First-principles data

compound & case & theory & remark & result \\
\hline
gaseous cyclo[C(CH2CH3)(SiCl3)CHCHCHCH] & 10 Pa in 100 Pa N2 & unimolecular rate theory on r2SCAN-D4//PBE0-D3(BJ) & the same calculation in ωB97M-V missed its lab check on main-group rates; faster routes may be missing & upper bound on the total one-step unimolecular decomposition rate constant, as log10(k/s⁻¹), at 300 °C -2.4; upper bound on the total one-step unimolecular decomposition rate constant, as log10(k/s⁻¹), at 400 °C 1.0 \\
gaseous Sc(Me-amd)3 & 10 Pa in 100 Pa of N2, Me-amd: N,N'-dimethylacetamidinate & unimolecular rate theory on ωB97M(2)//PBE0-D3(BJ) & the same calculation in ωB97M-V missed its lab check on main-group rates & upper bound on the total one-step unimolecular decomposition rate constant, as log10(k/s⁻¹), at 100 °C -20.5; upper bound on the total one-step unimolecular decomposition rate constant, as log10(k/s⁻¹), at 200 °C -12.3; upper bound on the total one-step unimolecular decomposition rate constant, as log10(k/s⁻¹), at 300 °C -6.8; upper bound on the total one-step unimolecular decomposition rate constant, as log10(k/s⁻¹), at 400 °C -3.0 \\